{"compound": "LaPd6As4", "space_group": "P-6m2", "system": "(20-21) surface", "method": "DFT-r2SCAN", "surface energy per unit area [J/m²]": 0.80}
{"compound": "HfTi2C3", "space_group": "Immm", "system": "(103) surface", "method": "DFT-r2SCAN", "surface energy per unit area [J/m²]": 1.77}
{"compound": "monoclinic SnC6P2H18Cl4", "space_group": "P21/c, No. 14", "system": "(101) facet", "method": "r²SCAN+rVV10", "surface energy per unit area [J/m²]": 0.14}
{"compound": "monoclinic Mg2GaPN4", "space_group": "Pc, No. 7", "system": "(010) facet", "method": "DFT-r2SCAN", "surface energy per unit area [J/m²]": 1.63}
{"compound": "Fe12Rh", "space_group": "R-3", "system": "(14-50) surface", "method": "DFT-r2SCAN", "surface energy per unit area [J/m²]": 2.55}
{"compound": "tetragonal MnAl2Si", "space_group": "P42nm, No. 102", "system": "(101) facet, NSP calculation", "method": "DFT-r2SCAN", "remark": "may be polar", "surface energy per unit area [J/m²]": 1.85}
{"compound": "AsS", "space_group": "Pbcn", "system": "(021) surface", "method": "r²SCAN+D4", "remark": "may be polar", "surface energy per unit area [J/m²]": 0.33}
{"compound": "beta-SrCN2", "space_group": "R-3m, No. 166", "system": "(01-12) facet", "method": "r²SCAN+rVV10", "surface energy per unit area [J/m²]": 0.51}
{"compound": "triclinic Li15CuTa16O48", "space_group": "P-1, No. 2", "system": "(11-1) facet", "method": "DFT-r2SCAN", "surface energy per unit area [J/m²]": 0.98}
{"compound": "cubic Mg3ZnS4", "space_group": "P-43m, No. 215", "system": "(331) facet", "method": "r²SCAN+rVV10", "surface energy per unit area [J/m²]": 0.93}
{"compound": "hexagonal Cs2SnGe3O9", "space_group": "P63/m, No. 176", "system": "(20-21) facet", "method": "DFT-r2SCAN", "remark": "may be polar", "surface energy per unit area [J/m²]": 1.20}
{"compound": "InSnBi", "space_group": "Pnma", "system": "(301) surface", "method": "r²SCAN+rVV10", "surface energy per unit area [J/m²]": 0.49}
{"compound": "Ba3CdNb2O9", "space_group": "P-3m1", "system": "(0001) surface", "method": "DFT-r2SCAN", "surface energy per unit area [J/m²]": 1.08}
{"compound": "orthorhombic VMo", "space_group": "Cmmm, No. 65", "system": "(001) facet", "method": "DFT-r2SCAN", "surface energy per unit area [J/m²]": 2.97}
{"compound": "NiAs-type TiSb", "system": "(11-23) facet", "method": "DFT-PBEsol", "surface energy per unit area [J/m²]": 1.32}
{"compound": "rhombohedral MnCo3Si4", "space_group": "R3, No. 146", "system": "(11-20) facet", "method": "DFT-r2SCAN", "surface energy per unit area [J/m²]": 2.06}
{"compound": "stannite Cu2ZnGeSe4", "system": "(001) facet", "method": "DFT-r2SCAN", "surface energy per unit area [J/m²]": 0.38}
{"compound": "monoclinic Th3RuTe2", "space_group": "C2/m, No. 12", "system": "(001) facet", "method": "DFT-r2SCAN", "surface energy per unit area [J/m²]": 0.80}
{"compound": "ScGe", "space_group": "Cmcm", "system": "(111) surface", "method": "DFT-PBEsol", "surface energy per unit area [J/m²]": 1.20}
{"compound": "trigonal MgSb2O6", "space_group": "P-31m, No. 162", "system": "(0001) facet", "method": "r²SCAN+rVV10", "surface energy per unit area [J/m²]": 0.94}
{"compound": "Sn4Se3S", "space_group": "Pmn21", "system": "(001) surface", "method": "DFT-r2SCAN", "surface energy per unit area [J/m²]": 0.29}
{"compound": "tetragonal CuMg2GaS4", "space_group": "I-42m, No. 121", "system": "(110) facet", "method": "DFT-r2SCAN", "surface energy per unit area [J/m²]": 0.61}
{"compound": "triclinic Ti11O18", "space_group": "P1, No. 1", "system": "(001) facet", "method": "DFT-r2SCAN", "surface energy per unit area [J/m²]": 1.22}
{"compound": "ZrMnIr", "space_group": "Imma", "system": "(100) surface", "method": "DFT-r2SCAN", "surface energy per unit area [J/m²]": 2.24}